Calculated properties

Compound; System; Functional; Calculated min. direct gap [eV]; observed
rock salt barium monoselenide; (110) facet, thickness t = 11.6 Å; SCAN; 1.877; bulk BaSe (NaCl structure, Fm-3m): smallest direct gap 3.66 eV (2 K, at X)